Calculated properties

PBEsol predicts that Sc₂InYN₄ (Cm) has a bulk modulus B of 187 GPa. PBEsol gives Ga₅NP₃As (R3m) a bulk modulus B of 88 GPa.